Computed values

With r²SCAN+rVV10, we obtain for Ga2O3(100) (β-gallia type) with an Ir(001) overlayer (remark: this method failed a lab check: a work of adhesion's change between two substrates) a work of separation of 1.16 J/m², a work of adhesion (at most twice the metal's surface energy) of 1.16 J/m² and a contact angle of 132 degrees.
Calculations on hexagonal HfB2(11-20) on a 4H SiC(11-20) substrate with r²SCAN+rVV10 (remark: this method failed a lab check: work of separation) yield a work of separation of 3.48 J/m².
With r²SCAN+rVV10, we obtain for cubic NaF(100) on an α-ThSiO4(110) substrate a work of separation of 0.658 J/m², a shortest distance across of 2.20 Å and an interface dipole of -2.53 eV.
With r²SCAN+rVV10, we obtain for cubic HfB12(100) on an A15 Nb3Au(100) substrate a work of separation of 5.27 J/m², a shortest distance across of 2.28 Å and a contact potential of 0.911 eV.
Calculations on tetragonal SnO2(110) on a cubic CsPbF3(110) substrate, lattice match 2 with r²SCAN+rVV10 yield a work of separation of 1.26 J/m², a shortest distance across of 2.02 Å and an interface dipole of 1.82 eV.
Calculations on rhombohedral CdCl2(0001) on a tetragonal MgSiAs2(110) substrate with r²SCAN+rVV10 yield a work of separation of 0.160 J/m², a shortest distance across of 3.44 Å and an interface dipole of -0.189 eV.
With r²SCAN+rVV10, we obtain for δ-MoN-type MoN(0001) with a Fe(110) overlayer a work of separation of 4.28 J/m², a work of adhesion (at most twice the metal's surface energy) of 4.28 J/m², a contact angle of 59.5 degrees and a spacing of 1.20 Å.
Calculations on hexagonal WN(0001) on a hexagonal Ti5Si3(0001) substrate with r²SCAN+rVV10 yield a work of separation of 5.98 J/m², a shortest distance across of 2.55 Å and a contact potential of 0.921 eV.
With r²SCAN+rVV10, we obtain for P42/mnm MoO2(100) on Fm-3m Rh(110), fit 2 a work of separation of 2.41 J/m², a shortest distance across of 1.95 Å and a contact potential of 1.71 eV.
With r²SCAN+rVV10, we obtain for hexagonal Ti(0001) on a cubic GaSb(111)B substrate, lattice match 3 (remark: this method failed a lab check: work of separation) a work of separation of 3.15 J/m².
With r²SCAN+rVV10, we obtain for trigonal Ta2C(01-11) on a cubic BP(110) substrate (remark: this method failed a lab check: work of separation) a work of separation of 2.49 J/m².
Calculations on hexagonal Ta2AlC(0001) on a hexagonal AlN(11-20) substrate, lattice match 3 with r²SCAN+rVV10 (remark: this method failed a lab check: work of separation) yield a work of separation of 2.79 J/m².
Calculations on Pm-3n W(110) on F-43m SiGe(110) with r²SCAN+rVV10 (remark: this method failed a lab check: work of separation) yield a work of separation of 4.20 J/m².
Calculations on trigonal Sc2C(0001) on a hexagonal SrAg5(0001) substrate with r²SCAN+rVV10 yield a work of separation of 2.60 J/m², a shortest distance across of 2.93 Å and a contact potential of 0.112 eV.
Calculations on trigonal AlPO4(10-10) on a ferroelectric orthorhombic ZrO2(210) substrate with r²SCAN+rVV10 yield a work of separation of 1.29 J/m², a shortest distance across of 1.70 Å and an interface dipole of 1.12 eV.
With r²SCAN+rVV10, we obtain for Pt(111) on La2SiO5(100) (X1 oxyorthosilicate structure) (remark: this method failed a lab check: a work of adhesion's change between two substrates) a work of separation of 1.23 J/m², a work of adhesion (at most twice the metal's surface energy) of 1.23 J/m² and a contact angle of 114 degrees.
Calculations on R3c BaB2O4(11-20) on P4/mmm K2PdCl4(100) with r²SCAN+rVV10 yield a work of separation of 0.481 J/m², a shortest distance across of 2.48 Å and an interface dipole of 0.539 eV.
With r²SCAN+rVV10, we obtain for Fm-3m LiF(100) on P63/mmc LiO(10-10) a work of separation of 0.392 J/m², a shortest distance across of 1.85 Å and an interface dipole of 0.159 eV.
Calculations on rock-salt LiH(100) on a hexagonal CdS(10-10) substrate with r²SCAN+rVV10 yield a work of separation of 0.447 J/m², a shortest distance across of 1.92 Å and an interface dipole of -1.27 eV.
With r²SCAN+rVV10, we obtain for rhombohedral Te4O9(0001) on a hexagonal MoS2(0001) substrate a work of separation of 0.288 J/m², a shortest distance across of 3.12 Å and an interface dipole of -0.0465 eV.
Calculations on Fm-3m Al(111) on P63/mmc La(0001) with r²SCAN+rVV10 yield a work of separation of 2.03 J/m², a shortest distance across of 2.93 Å and a contact potential of 0.753 eV.
With r²SCAN+rVV10, we obtain for cubic YPd3(100) on a tetragonal SnO(001) substrate (remark: this method failed a lab check: work of separation) a work of separation of 1.82 J/m².
Calculations on hexagonal LiO(0001) on a tetragonal CaMoO4(101) substrate with r²SCAN+rVV10 yield a work of separation of 1.20 J/m², a shortest distance across of 1.93 Å and an interface dipole of -1.14 eV.
With r²SCAN+rVV10, we obtain for orthorhombic ScAlN2(110) [wurtzite (10-10)] on a cubic BAs(110) substrate a work of separation of 2.54 J/m², a shortest distance across of 1.54 Å and an interface dipole of -2.89 eV.